DFT results

HSE06 hybrid DFT gives Pd<sub>2</sub>P (space group Fm-3m) (cell parameters taken from Cu<sub>2</sub>P) a lowest zone-center optical phonon frequency (negative if imaginary) of 202.7 cm-1. GGA-PBEsol predicts that FeCr<sub>2</sub>SnO<sub>6</sub> (space group R3) (remark: without LO-TO splitting) has an ω<sub>max</sub>(Γ) of 578 cm-1.